Calculated properties

[r2SCAN+U, with HSE06's ε∞] Mo3GdBaKO12 (space group Cc): static εr = 10.0
[r²SCAN] Zr4BN (space group Imma), (101) surface: WF = 4.20 eV
[HSE] aluminium niobate (space group P2/c): static εr = 21.8; vs expt.: AlNbO4 (C2/m): static permittivity = 12 (ceramic, at microwave frequency)
[r²SCAN] MgBiO3 (space group R3): r2SCAN-BTE phonon thermal conductivity at 300 K, maximised over all directions = 3.61 W m-1 K-1